Simulation summary

| Compound | Symmetry | System | Theory | Mean ratio of phonon linewidth to phonon frequency at 780 K from the Boltzmann equation with HSE06 force constants [%] | Wave-like tunneling fraction of κ_L at 780 K from the Boltzmann transport equation with HSE06 [%] |
|---|---|---|---|---|---|
| Mn5O8 | C2/m | temperature: 780 | Boltzmann equation in the hybrid HSE06 | 3.30 | 13.26 |